{"formula": "CuNbO3(100) slab", "sg": "C2/m, No. 12", "case": "film thickness 7.6 Å", "xc": "MACE-MPA-0 (machine-learned potential)", "specific surface energy [J m-2]": 0.48}
{"formula": "C2CrNb(11-20) slab", "sg": "P-6m2, No. 187", "case": "film thickness 5.8 Å", "xc": "DFT (PBE)", "remark": "doubtful", "specific surface energy [J m-2]": 2.59}
{"formula": "calcium hexaboride (CaB6)", "sg": "Pm-3m, No. 221", "case": "(110) surface plane, film thickness 11.7 Å", "xc": "DFT-LDA", "remark": "doubtful: it includes the strain energy of another functional's geometry", "specific surface energy [J m-2]": 3.22}
{"formula": "AsBeGeP(11-20) slab", "sg": "R3m, No. 160", "case": "film thickness 3.8 Å", "xc": "DFT (PBEsol)", "specific surface energy [J m-2]": 0.72}
{"formula": "BS3Sc(100) slab", "sg": "I-4m2, No. 119", "case": "film thickness 6.8 Å", "xc": "MACE-MPA-0 (machine-learned potential)", "specific surface energy [J m-2]": 0.37}
{"formula": "m-hafnium oxide(001) slab", "case": "film thickness 10.4 Å", "xc": "DFT (PBE)", "remark": "doubtful", "specific surface energy [J m-2]": 1.43}
{"formula": "titanium monoxide (TiO)", "sg": "P-6m2, No. 187", "case": "(11-20) surface plane, film thickness 8.4 Å", "xc": "MACE-MPA-0 (machine-learned potential)", "specific surface energy [J m-2]": 1.40}
{"formula": "cuprite-type silver oxide(111) slab", "sg": "Pn-3m, No. 224", "case": "film thickness 5.4 Å", "xc": "vdW-DF-C09", "remark": "doubtful: it includes the strain energy of another functional's geometry", "specific surface energy [J m-2]": 0.81}
{"formula": "In3AsSb2", "sg": "P3m1", "case": "(11-20) surface, 4.5 Å film", "xc": "DFT-LDA", "remark": "doubtful: it includes the strain energy of another functional's geometry", "specific surface energy [J m-2]": 0.48}
{"formula": "WZ gallium arsenide(10-10) slab", "case": "film thickness 3.5 Å", "xc": "DFT (PBE)", "remark": "doubtful: it includes the strain energy of another functional's geometry", "specific surface energy [J m-2]": 0.41, "experiment": "GaAs (F-43m): surface energy 0.87 J/m² ((110) face, fracture energy, fracture experiments)"}
{"formula": "AlB3N2P2(010) slab", "sg": "Cm, No. 8", "case": "film thickness 6.1 Å", "xc": "DFT (PBEsol)", "specific surface energy [J m-2]": 0.73}
{"formula": "CaPbF4", "sg": "P21/m", "case": "(010) surface, 7.5 Å film", "xc": "DFT (PBEsol)", "specific surface energy [J m-2]": 0.42}
{"formula": "Cu3InO2(0001) slab", "sg": "R-3m, No. 166", "case": "film thickness 6.5 Å", "xc": "BLYP", "remark": "doubtful: it includes the strain energy of another functional's geometry", "specific surface energy [J m-2]": -0.02}
{"formula": "AsIn3PSb(11-20) slab", "sg": "P3m1, No. 156", "case": "film thickness 6.5 Å", "xc": "MS2", "remark": "doubtful: it includes the strain energy of another functional's geometry", "specific surface energy [J m-2]": 0.54}
{"formula": "As2Ga2In3P3(010) slab", "sg": "Cm, No. 8", "case": "film thickness 8.3 Å", "xc": "DFT (PBE)", "specific surface energy [J m-2]": 0.52}
{"formula": "AuIn4(110) slab", "sg": "Ccce, No. 68", "case": "film thickness 11.4 Å", "xc": "DFT (PBEsol)", "remark": "doubtful: it includes the strain energy of another functional's geometry", "specific surface energy [J m-2]": 0.66}
{"formula": "IrLaSi3(100) slab", "sg": "I4mm, No. 107", "case": "film thickness 8.5 Å", "xc": "DFT (PBE)", "remark": "doubtful: it includes the strain energy of another functional's geometry", "specific surface energy [J m-2]": 1.23}
{"formula": "CoFe(010) slab", "sg": "Cmme, No. 67", "case": "film thickness 5.9 Å", "xc": "MEAM (force field)", "specific surface energy [J m-2]": 2.24}
{"formula": "Al2AsIn3P4(11-20) slab", "sg": "R3m, No. 160", "case": "film thickness 4.0 Å", "xc": "PBEsol+D3(BJ)", "remark": "doubtful: it includes the strain energy of another functional's geometry", "specific surface energy [J m-2]": 0.87}
{"formula": "GeNa2O4Zn(010) slab", "sg": "C2/m, No. 12", "case": "film thickness 6.1 Å", "xc": "DFT (PBE)", "specific surface energy [J m-2]": 0.48}
{"formula": "Al2C2TiW3(11-20) slab", "sg": "P3m1, No. 156", "case": "film thickness 4.5 Å", "xc": "DFT (PBEsol)", "specific surface energy [J m-2]": 2.84}
{"formula": "Al2GaInSeTe3(010) slab", "sg": "Immm, No. 71", "case": "film thickness 14.6 Å", "xc": "DFT-LDA", "remark": "doubtful: it includes the strain energy of another functional's geometry", "specific surface energy [J m-2]": 0.41}
{"formula": "MgO2Zn(11-20) slab", "sg": "R-3m, No. 166", "case": "film thickness 9.0 Å", "xc": "DFT (PBEsol)", "specific surface energy [J m-2]": 1.89}
{"formula": "monoclinic cobalt monogermanide(100) slab", "sg": "C2/m, No. 12", "case": "film thickness 17.4 Å", "xc": "optB86b-vdW", "remark": "doubtful: it includes the strain energy of another functional's geometry", "specific surface energy [J m-2]": 1.96}
{"formula": "AuCuSn2(10-10) slab", "sg": "P-3m1, No. 164", "case": "film thickness 11.0 Å", "xc": "PET-OMAD-S (machine-learned potential)", "specific surface energy [J m-2]": 0.76}
{"formula": "BGaSb2(11-20) slab", "sg": "R3m, No. 160", "case": "film thickness 8.1 Å", "xc": "PET-OMAD-S (machine-learned potential)", "specific surface energy [J m-2]": 0.52}
{"formula": "erbium tantalate (ErTaO4)", "sg": "I-4m2, No. 119", "case": "(100) surface plane, film thickness 4.0 Å", "xc": "SevenNet-l3i5 (machine-learned potential)", "specific surface energy [J m-2]": 0.59}
{"formula": "In4NAs3", "sg": "R3m", "case": "(11-20) surface, 4.1 Å film", "xc": "DFT-LDA", "specific surface energy [J m-2]": 0.41}
{"formula": "MoSi4W(100) slab", "sg": "C2/m, No. 12", "case": "film thickness 15.6 Å", "xc": "optB88-vdW", "remark": "doubtful: it includes the strain energy of another functional's geometry", "specific surface energy [J m-2]": 2.41}
{"formula": "NiAg", "sg": "Pm-3m", "case": "(110) surface, 12.7 Å film", "xc": "MACE-MPA-0 (machine-learned potential)", "specific surface energy [J m-2]": 0.90}
{"formula": "AsPSnZn(010) slab", "sg": "Cc, No. 9", "case": "film thickness 4.1 Å", "xc": "DFT (PBEsol)", "specific surface energy [J m-2]": 0.60}
{"formula": "orthorhombic tridymite (silica)", "sg": "C2221, No. 20", "case": "(110) surface plane, film thickness 4.4 Å", "xc": "r2SCAN meta-GGA", "remark": "doubtful: it includes the strain energy of another functional's geometry", "specific surface energy [J m-2]": 0.66, "experiment": "SiO2 (phase not stated): mean surface energy 0.287 J/m² (surface free energy in vacuo)"}